Calculated properties

## RuO4 adsorbed on hydroxylated β-Ga2O3(010), with 5.8 terminal OH and 5.8 bridging OH per nm², coverage 0.73 per nm², intact
r²SCAN+rVV10 results
shortest bond from adsorbate Ru to surface O: 2.51 Å
shortest bond from adsorbate O to surface Ga: 2.19 Å
shortest hydrogen bond (O-H···O, from the surface's H to the acceptor): 2.28 Å
largest change in Ru-O bond length on adsorption: 0.045 Å